With TASK, we obtain for ordered Zn2.5Cd0.5BPO7 (P1, triclinic) (remark: doubtful) a hole conductivity effective mass (directional harmonic mean) of 1.934 m₀.
Calculations on Sr3Ta2O8 (R-3m, rhombohedral) (+2% axial strain in the [1-100] direction) with r2SCAN (remark: doubtful: the cells may differ in a second way, such as a distortion that only some of them made, so their differences needn't come from the stated change) yield a hole conductivity effective mass (directional harmonic mean) of 2.680 m₀, an E(ε) − E(0) of 0.206 meV/atom and a tension-positive uniaxial stress of 0.710 GPa.
Calculations on C14H6Br2O2 (P-1, triclinic) with rVV10 yield a hole conductivity effective mass (directional harmonic mean) of 3.805 m₀.
With TPSS, we obtain for Zn2SiO4 (I-42d, tetragonal) (-1% axial strain in the [001] direction) (remark: doubtful) a hole conductivity effective mass (directional harmonic mean) of 2.696 m₀.
With TASK, we obtain for ordered Cd0.4Hg0.6Te (I-4m2, tetragonal) a hole conductivity effective mass (directional harmonic mean) of 0.108 m₀.
With HLE17, we obtain for Ga2STe2 (Imm2, orthorhombic) ((100)-plane biaxial strain: -1.5%) a hole conductivity effective mass (directional harmonic mean) of 0.386 m₀.
Calculations on ZrSn2PtS8 (P3m1, trigonal) with rev-vdW-DF2 yield a hole conductivity effective mass (directional harmonic mean) of 1.724 m₀.
With GLLB-SC, we obtain for Ga3BP4 (I-42m, tetragonal) (pressure: 3 GPa) a hole conductivity effective mass (directional harmonic mean) of 0.280 m₀.
Calculations on XeC2O4F2 (C2/m, monoclinic) with r2SCAN+D3(BJ) (remark: doubtful) yield a hole conductivity effective mass (directional harmonic mean) of 6.764 m₀.
With revTPSS, we obtain for HfSnPt2Se8 (P2/m, monoclinic) a hole conductivity effective mass (directional harmonic mean) of 0.467 m₀.
With PBEsol, we obtain for K2PdF3Cl (Amm2, orthorhombic) (remark: doubtful) a hole conductivity effective mass (directional harmonic mean) of 1.703 m₀.
With vdW-DF3-opt2, we obtain for tetragonal YNbO4 (I41/a, tetragonal) (remark: doubtful) a hole conductivity effective mass (directional harmonic mean) of 2.047 m₀.
Calculations on Sr2SnTe3 (P-3m1, trigonal) with SCAN yield a hole conductivity effective mass (directional harmonic mean) of 0.501 m₀.
Calculations on HfPdPb (F-43m, cubic) with PBEsol (remark: doubtful: the gap is so narrow that the bands may be inverted) yield a hole conductivity effective mass (directional harmonic mean) of 0.420 m₀.
Calculations on Li7TaO6 (R3, rhombohedral) with LMBJ (remark: doubtful) yield a hole conductivity effective mass (directional harmonic mean) of 1.899 m₀.
With revTPSS, we obtain for ZrSnPtS6 (P3m1, trigonal) ((0001)-plane biaxial strain: +1%) a hole conductivity effective mass (directional harmonic mean) of 2.307 m₀.
With HSE06, we obtain for FrCrSe2 (R-3m, rhombohedral) a hole conductivity effective mass (directional harmonic mean) of 0.480 m₀, a Voigt–Reuss–Hill shear modulus of 28.88 GPa, a Young's modulus E in the Hill approximation of 71.35 GPa, a C11 of 88.23 GPa, a C12 of 20.97 GPa and a C13 of 23.80 GPa.
With TASK, we obtain for NaNCO (R3m) (+2.4% biaxial strain in the (0001) plane) a hole conductivity effective mass (directional harmonic mean) of 3.020 m₀.
With LAK, we obtain for Cs2TlCl5 (I4mm) (+0.75% uniaxial strain along [110]) a hole conductivity effective mass (directional harmonic mean) of 2.067 m₀, an E(ε) − E(0) of 0.040 meV/atom and a tension-positive uniaxial stress of 0.086 GPa.
With r2SCAN, we obtain for BaSrMnO4 (I4mm) (remark: doubtful) a hole conductivity effective mass (directional harmonic mean) of 1.583 m₀.
With r2SCAN+D3(BJ), we obtain for C6H5BrN2 (P-1, triclinic) (pressure: 2 GPa) (remark: doubtful) a hole conductivity effective mass (directional harmonic mean) of 6.490 m₀.
Calculations on LaY4LuO9 (Cm) with PBEsol (remark: doubtful) yield a hole conductivity effective mass (directional harmonic mean) of 3.539 m₀.
With PBEsol+SOC, we obtain for NaPuCO5 (P63/mmc) (remark: doubtful) a hole conductivity effective mass (directional harmonic mean) of 7.867 m₀.
Calculations on CaBNO5 (P3121, trigonal) with PBEsol yield a hole conductivity effective mass (directional harmonic mean) of 1.431 m₀.